Simulation summary

Na2TcI6 (No. 148)
functional: r2SCAN+rVV10
calculated least direct gap: 1.22 eV
calculated band gap with spin-orbit coupling: 0.94 eV

CsPb2CrBr8 (P-1)
functional: r2SCAN+U+rVV10
calculated least direct gap: 2.22 eV
calculated band gap with spin-orbit coupling: 2.14 eV